## BaMgIn2 [Fm-3m]
DFT (r2SCAN) results
volume: 29.9 Å³/atom

## BaSrFe2C6 [Fm-3m], on the lattice of BaSrFe2O6
DFT (PBEsol) results
mean distance to the nearest neighbour: 2.078 Å
mean distance from the C site to its 2 nearest neighbours: 1.919 Å

## Cu2TeBr6 [R-3], +1.2% uniaxial strain along [1-100]
HSE06+D3 results
remark: without LO-TO splitting
highest zone-center phonon: 192 cm-1

## Al2 Ga1 N4 Y1 [Pmm2, no. 25]
DFT (PBEsol) results
transverse speed of sound in a polycrystal: 3.680 km/s
elastic Debye temperature: 532.9 K

## F1 I1 O2 [Cc, no. 9]
HSE06+D3(BJ) results
remark: doubtful: it relaxed to a cell whose proportions differ from the given one's by over 8%; without LO-TO splitting
highest zone-center phonon: 921 cm-1

## Bi1 Cd2 O6 Y1 [R3, no. 146]
DFT (r2SCAN) results
volume: 13.9 Å³/atom

## InB3P2As2 [P3m1]
DFT (LDA) results
density of states within about 0.2 eV of the Fermi level: 0.165 states/eV per atom

## InAl2GaP2Sb2 [Pm]
PET-OMAD-S (machine-learned potential) results
formation energy: -0.23 eV/atom

## As2 Hg1 [Fmmm, no. 69]
PET-MAD-S 1.6 (machine-learned potential) results
remark: without LO-TO splitting
highest zone-center phonon: 242 cm-1

## Pb2 S3 Te1 Zn2 [R3m, no. 160]
hybrid DFT (HSE06) results
calculated smallest direct gap: 1.398 eV
hole mass (harmonic mean over directions): 0.382 m_e

## Cd3 Mg1 Se3 Te1 [P3m1, no. 156]
DFT (LDA) results
remark: doubtful: it includes the strain energy of another functional's geometry
formation energy: -0.64 eV/atom

## La2 Se3 [P2$_1$/m, no. 11]
DFT (PBEsol) results
volume: 31.5 Å³/atom

## Al2 Ba1 O4 [Ama2, no. 40], biaxially strained by +1% in the (001) plane
hybrid DFT (HSE06) results
calculated band gap: 5.56 eV
experiment: unstrained Al2 Ba1 O4 (P63): band gap 5.8 eV (approximate)

## PbGe3Si [Imm2]
DFT (LDA) results
calculated band gap: 0.00 eV

## Al1 Ni2 Pd1 [P4/mmm, no. 123], -0.5% strain applied along the [001] axis
rSCAN results
magnetic moment: 0.20 μB/atom

## Cu2 Sr1 Te2 [I4/mmm, no. 139]
optPBE-vdW results
remark: without LO-TO splitting
highest zone-center phonon: 133 cm-1